{"compound": "Mg14VZn", "space_group": "P-6m2", "method": "r2SCAN meta-GGA", "net spin moment [μB per atom]": 0.0}